Simulation summary

Calculations on the Ti3C2Cl2/ML MoSSe (Se side down) contact with r2SCAN+rVV10 yield a unrelaxed work of separation of 0.288 J/m², a spacing of 3.37 Å, a work function of the contact of 4.54 eV and a change of vacuum level on adding the sheet of 0.848 eV.
Calculations on the TiS2/ML SnO contact with r2SCAN+rVV10 yield a unrelaxed work of separation of 0.247 J/m², a spacing of 3.41 Å, a work function of the contact of 5.97 eV and a change of vacuum level on adding the sheet of -0.572 eV.
Calculations on the Al(111)/ML PtTe2 contact with r2SCAN+rVV10 yield a unrelaxed work of separation of 0.758 J/m², a spacing of 2.69 Å, a work function of the contact of 4.09 eV and a change of vacuum level on adding the sheet of 0.410 eV.
Calculations on the NiTe2/ML TiS3 contact with r2SCAN+rVV10 yield a unrelaxed work of separation of 0.366 J/m², a spacing of 3.22 Å, a work function of the contact of 4.65 eV and a change of vacuum level on adding the sheet of 0.376 eV.
Calculations on the TiS2/ML WSSe (S side down) contact with r2SCAN+rVV10 yield a unrelaxed work of separation of 0.282 J/m², a spacing of 3.29 Å, a work function of the contact of 5.98 eV and a change of vacuum level on adding the sheet of -0.939 eV.
Calculations on the VS2/ML Sb2Te3 contact with r2SCAN+rVV10 yield a unrelaxed work of separation of 0.312 J/m², a spacing of 3.29 Å, a work function of the contact of 5.68 eV and a change of vacuum level on adding the sheet of -0.726 eV.
With r2SCAN+rVV10, we obtain for monolayer Bi2Te3 on NbSe2 a unrelaxed work of separation of 0.279 J/m², a spacing of 3.38 Å, a work function of the contact of 5.80 eV and a change of vacuum level on adding the sheet of -0.415 eV.
Calculations on the Tl(0001)/ML phosphorene contact with r2SCAN+rVV10 yield a unrelaxed work of separation of 0.539 J/m², a spacing of 3.11 Å, a work function of the contact of 3.63 eV and a change of vacuum level on adding the sheet of 0.714 eV.
Calculations on the IrO2(110)/ML HfSe2 contact with r2SCAN+rVV10 yield a unrelaxed work of separation of 0.407 J/m², a spacing of 2.25 Å, a work function of the contact of 6.02 eV and a change of vacuum level on adding the sheet of -0.412 eV.
With r2SCAN+rVV10, we obtain for monolayer SnO on Ni(111) a unrelaxed work of separation of 1.79 J/m², a spacing of 2.21 Å, a work function of the contact of 5.02 eV and a change of vacuum level on adding the sheet of -1.13 eV.
Calculations on monolayer PtTe2 on Rh(111) with r2SCAN+rVV10 (remark: the sheet didn't stay whole) yield a unrelaxed work of separation of 2.04 J/m², a spacing of 2.34 Å, a work function of the contact of 5.28 eV and a change of vacuum level on adding the sheet of -0.501 eV.
With r2SCAN+rVV10, we obtain for monolayer WSSe (S side down) on TiC(100) a unrelaxed work of separation of 0.440 J/m², a spacing of 3.11 Å, a work function of the contact of 4.67 eV and a change of vacuum level on adding the sheet of -0.742 eV.
With r2SCAN+rVV10, we obtain for monolayer WSe2 on Re(0001) a unrelaxed work of separation of 1.15 J/m², a spacing of 2.58 Å, a work function of the contact of 5.08 eV and a change of vacuum level on adding the sheet of -0.924 eV.
Calculations on monolayer GaSe on Sb(01-12) with r2SCAN+rVV10 yield a unrelaxed work of separation of 0.278 J/m², a spacing of 3.65 Å, a work function of the contact of 4.20 eV and a change of vacuum level on adding the sheet of -0.115 eV.
Calculations on the Pb(111)/ML BiOCl contact with r2SCAN+rVV10 yield a unrelaxed work of separation of 0.294 J/m², a spacing of 3.34 Å, a work function of the contact of 3.80 eV and a change of vacuum level on adding the sheet of 0.525 eV.
Calculations on the TiN(100)/ML GeS contact with r2SCAN+rVV10 yield a unrelaxed work of separation of 0.702 J/m², a spacing of 2.87 Å, a work function of the contact of 2.81 eV and a change of vacuum level on adding the sheet of 0.780 eV.